[SCAN] D03 triiron aluminide, +2% biaxial strain in (001), no Poisson relaxation: magnetic moment per atom = 1.9 Bohr magnetons per atom [measured: unstrained Fe3Al (Fm-3m): saturation moment per atom = 1.3 μB]
[DD-PBE0] ZnTiN2 [I-42d], +3.38% shear strain between [001] and [100]: theoretical band-gap energy = 2.6 eV
[rVV10] Hf4ZrS9Te [P3m1]: formation energy = -1.6 eV per atom
[r2SCAN+SOC] InGa5P3As3 [P3m1]: theoretical minimum direct energy gap = 0.559 eV
[DFT-LDA] ZrSnO4 [I4_1/amd]: V/N = 13 Å^3/atom
[DFT (PBEsol)] TiHfGaAl [Pmmm], constrained to the TiNbGaAl lattice: mean density of states in a window of roughly ±0.2 eV centred on EF = 0.663 states/eV per atom, average vF = 4.772 10⁵ m/s
[DFT (PBEsol)] scandium(III) selenide (Sc2Se3) [Immm], -0.5% [010] uniaxial strain: frequency of the lowest Γ-point optical mode (negative values denote imaginary frequencies) = 70.47 cm⁻¹
[AM05] post-perovskite magnesium metasilicate, -1% [010] uniaxial strain: theoretical minimum direct energy gap = 5.043 eV [measured: unstrained MgSiO3 (enstatite, Pbca): band gap = 8.8 eV (300 K, normal-incidence specular reflectance)]
[HSE06 hybrid DFT] Sc2CoNi5B4 [Cmmm]: formation energy = -0.5 eV per atom
[rSCAN] TaIr7 [Fm-3m]: mean density of states in a window of roughly ±0.2 eV centred on EF = 0.774 states/eV per atom
[HSE06 hybrid DFT] Y3Ru2Au [P4/mmm]: incompressibility = 107 GPa
[DFT (PBEsol)] CdMg4S4Se [I-4m2]: elastic tensor component C33 = 66.57 GPa, elastic tensor component C44 = 25.73 GPa, Poisson's ratio νH in the Hill approximation = 0.360, polycrystalline longitudinal elastic wave velocity vl = 5.198 km/s, polycrystalline shear wave velocity = 2.428 km/s, elastic Debye temperature θD = 283.5 K